Within r2SCAN, monoclinic LaHfF₇ (space group No. 4) is found to have an E_hull of 27 meV per atom, a cohesive energy of 6.07 eV per atom, a theoretical density of 4.81 g/cc and a formation energy per atom including spin-orbit coupling of -4.239 eV per atom.